DFT results

spinel magnesium gallate by r²SCAN → bulk modulus 186 GPa [experiment: bulk modulus = 192 GPa (spinel, single crystal, 298 K, calculated from measured stiffnesses)]